LDA gives Sc₂GaAl (space group #51) (remark: doubtful: it includes the strain energy of another functional's geometry) an enthalpy of formation of -0.58 eV per atom.
optB86b-vdW predicts that HfTaPd₁₀ (space group #12) (remark: doubtful: it includes the strain energy of another functional's geometry) has an enthalpy of formation of -0.52 eV per atom.
LDA gives YAu₂Ga₂ (space group #139) an enthalpy of formation of -0.67 eV per atom.
LDA predicts that CsBC (space group #187) has an enthalpy of formation of 0.60 eV per atom.
PET-MAD-S 1.6 (machine-learned potential) gives Hf3VC4 (space group Pm-3m) an enthalpy of formation of -0.89 eV per atom.
r2SCAN-L gives Au₂AgGa (space group #139) an enthalpy of formation of -0.04 eV per atom.
HSE06 predicts that WAgNi₄ (space group #216) has an enthalpy of formation of 0.34 eV per atom.
mBEEF gives Al2Ni3In (space group R-3m) (remark: doubtful: it includes the strain energy of another functional's geometry) an enthalpy of formation of -0.18 eV per atom.
PBEsol gives TaW2MoP4 (space group Amm2) an enthalpy of formation of -0.70 eV per atom.
HSE06 gives Nb₄Ag₃ (space group #191) an enthalpy of formation of 0.37 eV per atom.
PET-OMat-S (machine-learned potential) predicts that MnPt₅ (space group #65) has an enthalpy of formation of -0.25 eV per atom.
r2SCAN predicts that Sr₄Po₃S (space group #221) has an enthalpy of formation of -1.85 eV per atom.
LDA predicts that In2Al2N3As (space group Pm) (remark: doubtful: it includes the strain energy of another functional's geometry) has an enthalpy of formation of -0.54 eV per atom.
SCAN+rVV10 gives Sc₂SbTe (space group #123) an enthalpy of formation of -1.16 eV per atom.
PBEsol predicts that Sr₃CdIn₂ (space group #123) has an enthalpy of formation of -0.41 eV per atom.
SevenNet-0 (machine-learned potential) gives SiGeN₂O (space group #4) an enthalpy of formation of -1.14 eV per atom.
r2SCAN+SOC gives SnZn₄Se₅ (space group #82) an enthalpy of formation of -0.65 eV per atom.
HSE06 predicts that ZrV3Ru4 (space group Im-3m) has an enthalpy of formation of -0.49 eV per atom.
PET-OMAD-S (machine-learned potential) gives Ag₂GaScS₄ (space group #82) an enthalpy of formation of -0.81 eV per atom.
LDA predicts that Ca₂MnI₆ (space group #162) (remark: doubtful: it includes the strain energy of another functional's geometry) has an enthalpy of formation of -1.46 eV per atom.
PBEsol gives Ni₃Ga₂Al (space group #164) an enthalpy of formation of -0.50 eV per atom.
TPSS gives Sn₂SiGe (space group #44) (remark: doubtful: it includes the strain energy of another functional's geometry) an enthalpy of formation of 0.10 eV per atom.
PBEsol gives Li₂SrSe₂ (space group #164) an enthalpy of formation of -1.58 eV per atom.
PET-OMAD-S (machine-learned potential) gives In₄SbBi₃ (space group #215) an enthalpy of formation of 0.02 eV per atom.
r2SCAN predicts that Zr₂Cu₃Ga (space group #166) has an enthalpy of formation of -0.30 eV per atom.
PBEsol predicts that LaScPtSi2 (space group I-4m2) has an enthalpy of formation of -1.04 eV per atom.
LDA predicts that Mg₃Zn₄Se₇ (space group #146) (remark: doubtful: it includes the strain energy of another functional's geometry) has an enthalpy of formation of -0.88 eV per atom.
GAM gives BaInGe (space group #62) an enthalpy of formation of -0.21 eV per atom.
MACE-MPA-0 (machine-learned potential) gives Bi₂In₂SO₅ (space group #1) an enthalpy of formation of -1.30 eV per atom.
r2SCAN gives Au2SnGeBr6 (space group R-3) (remark: doubtful: the cell's symmetry or starting geometry may have kept it from a lower structure) an enthalpy of formation of -0.47 eV per atom.
r2SCAN predicts that ScB₃As₄ (space group #115) has an enthalpy of formation of -0.13 eV per atom.
vdW-DF3-opt2 predicts that Ti₂TaVGe₂ (space group #115) has an enthalpy of formation of -0.54 eV per atom.